Calculations on Ca4S3 [No. 166] with r²SCAN yield an atomic volume of 26 Å3/atom.